| Compound | Symmetry | System | Theory | Result |
|---|---|---|---|---|
| InAsS$_3$(001) | Pnma | top layer S, then As | r²SCAN+rVV10 | perpendicular relaxation of the outermost sulfur atoms away from the slab's central plane 0.06 Å |
| Ag$_3$(NO$_3$)$_2$(N$_3$) | Cmc2$_1$ | (010) surface plane, top layer N, then NO$_4$ | r2SCAN meta-GGA | perpendicular relaxation of the outermost nitrogen atoms away from the slab's central plane -0.22 Å |
| TbRuB$_2$(001) | Pnma | top layer Ru, then Tb | r2SCAN meta-GGA | perpendicular relaxation of the outermost ruthenium atoms away from the slab's central plane -0.24 Å |
| C15 CaNi$_2$(100) | Fd$\bar{3}$m | top layer half a plane of Ni, then Ca | r2SCAN meta-GGA | perpendicular relaxation of the outermost nickel atoms away from the slab's central plane -0.28 Å |
| Sc$_5$Se$_6$(131) | C2/m | top layer Sc$_5$Se$_6$, then Sc$_5$Se$_6$ | r2SCAN meta-GGA | perpendicular relaxation of the outermost scandium atoms away from the slab's central plane -0.22 Å |
| Ba3(CO3)Cl4 | Pnma | (001) surface, ending in Cl over Ba | r2SCAN meta-GGA | perpendicular relaxation of the outermost chlorine atoms away from the slab's central plane -0.19 Å |
| tetragonal Rb$_2$KScF$_6$(112) | - | top layer 2 F, then F | r2SCAN meta-GGA | perpendicular relaxation of the outermost fluorine atoms away from the slab's central plane -0.26 Å |
| InNb$_2$O$_6$(10$\bar{1}$) | C2/m | top layer O, then O and NbO | r2SCAN meta-GGA | perpendicular relaxation of the outermost oxygen atoms away from the slab's central plane -0.18 Å |
| BaPtGa | P213 | (100) surface, ending in BaGa over Pt | r2SCAN meta-GGA | perpendicular relaxation of the outermost gallium atoms away from the slab's central plane -0.11 Å; perpendicular relaxation of the outermost barium atoms away from the slab's central plane -0.07 Å |
| beta-lithium aluminide(111) | - | top layer Li, then Al | r2SCAN meta-GGA | perpendicular relaxation of the outermost lithium atoms away from the slab's central plane 0.17 Å |
| Ca2ScGaTe5 | Cmc21 | (010) surface, ending in Te over Te | r²SCAN+rVV10 | perpendicular relaxation of the outermost tellurium atoms away from the slab's central plane -0.10 Å |
| HfRu$_3$Ga$_2$(11$\bar{2}$0) | P$\bar{3}$m1 | top layer HfRu$_3$Ga$_2$, then HfRu$_3$Ga$_2$ | r2SCAN meta-GGA | perpendicular relaxation of the outermost hafnium atoms away from the slab's central plane -0.01 Å; perpendicular relaxation of the outermost gallium atoms away from the slab's central plane 0.03 Å |